{"formula": "cubic Er4Si3", "sg": "I-43d, #220", "case": "temperature: 300, mass of: Si, mass: 87.5", "xc": "Boltzmann equation in the hybrid HSE06, with Si's mass set to 87.5", "average phonon linewidth-to-frequency ratio at room temperature from the HSE06 Boltzmann transport equation with the mass of one element altered [%]": 1.08, "off-diagonal share of the phonon thermal conductivity at room temperature in an HSE06 BTE calculation with the mass of one atomic species changed [%]": 7.13, "HSE06-BTE ratio of four-phonon to total scattering for heat-conducting modes at room temperature, with the mass of one atomic species altered [%]": 4.8, "median mean free path for heat conduction at room temperature from the phonon Boltzmann equation with HSE06 and a modified mass for one element [nm]": 26.6}